With r2SCAN meta-GGA, we obtain for monoclinic ordered Sr₁.₂₅Ca₀.₇₅Si in Pm a net magnetic moment of 0.0 μB per atom.

With r²SCAN+rVV10, we obtain for tetragonal ZrAg₄Se₄ in I4̄2m a volume of 26 Å³ per atom.

With r²SCAN+D4, we obtain for triclinic Ag₄Ta₇PF₄₈ (100) in P1 a surface energy of 0.1 J/m².

Calculations on rhombohedral Sn₇MnO₁₆ in R3̄ with r²SCANh yield a formation energy of -1.7 eV per atom.

Calculations on TbGa3(BO3)4 in R32 (start: r²SCAN, carriers: electrons) with G0W0@r²SCAN, with spin-orbit coupling where it matters, at 300 K (remark: without spin-orbit coupling) yield a density-of-states mass of the electrons by G0W0 of 0.37 mₑ.

With r²SCAN+rVV10, we obtain for triclinic Dy₂Te₅O₁₃ in P1̄ a formation energy of -1.9 eV per atom.

With r2SCAN meta-GGA, we obtain for tetragonal Al₄₇CrSc₁₆ (301) in I4/mmm a surface energy of 1.6 J/m².

With r2SCAN meta-GGA, we obtain for NiRh8 in I4/mmm a bulk modulus of 272 GPa.